With r²SCAN with HSE06 band edges, we obtain for Se at the O position (Se_{O}) in zirconia (ZrO2) in P42/nmc, tetragonal (at the chemical-potential limit giving the lowest formation energy, Δμ(Se) = -1.51 eV, Δμ(O) = -4.72 eV (elemental references)) (remark: not checked against measurements) a defect formation energy of the +4 charge state for E_F at the valence band edge of -5.49 eV, a defect formation energy of the +3 charge state for E_F at the valence band edge of -3.05 eV, a defect formation energy of the +2 charge state for E_F at the valence band edge of -1.48 eV, a defect formation energy of the +1 charge state for E_F at the valence band edge of 2.10 eV, a defect formation energy of the 0 charge state for E_F at the valence band edge of 3.92 eV and a defect formation energy of the -1 charge state for E_F at the valence band edge of 9.18 eV. With HSE06 on r²SCAN geometries, we obtain for an In atom (neighbours O at 2.16, 2.16, 2.16 and 2.19 Å; H at 1.96 and 2.18 Å; nearest metal Zn at 3.04 Å; 1.96 Å from the defect) at an O vacancy holding two H (charge +1; as two H on metals; the missing O was bonded to 3 In and 1 Zn; nearest metals In at 2.0 Å, Zn at 2.1 Å, In at 2.3 Å, In at 2.5 Å and Zn at 3.6 Å) in non-crystalline In–Ga–Zn oxide with [In]:[Ga]:[Zn] = 2:1:2 (remark: a learned potential made the glass; the structure isn't a minimum in HSE06; this form is never the stable one in HSE06) an atomic s spin population ρ_s in the PAW sphere of -0.010 electrons, an atomic p spin population (PAW sphere) of -0.003 electrons and a local d spin magnetization in the PAW sphere of 0.010 electrons. With scalar-relativistic Hartree-Fock, we obtain for an isolated pair of neutral Zn atoms (lowest electronic state found, classical scattering by the repulsive part of the potential, by centre-of-mass energy) (remark: not checked against measurements) a σ_MT(E = 100 eV) of 3.63 Å², a σ_MT(E = 300 eV) of 2.28 Å², a σ_MT(E = 1000 eV) of 1.22 Å² and a σ_MT(E = 3000 eV) of 0.615 Å². Calculations on an In atom (bonded to 5 O; 3.43 Å from the defect) at an O vacancy holding two H (charge +2; as one H on metal and a hydroxyl; the missing O was bonded to 2 In and 2 Zn; nearest metals Zn at 1.7 Å, Zn at 1.9 Å, In at 2.9 Å, In at 3.4 Å and Ga at 3.5 Å) in amorphous InGaZnO4 cooled from the melt at 270 K/ps with HSE06 on r²SCAN geometries (remark: such values missed their lab check, which had only other elements; a learned potential made the glass; includes a lasting rearrangement of the glass; the sign means little, as η is near 1) yield a QCC C_Q for In-115 of -237 MHz.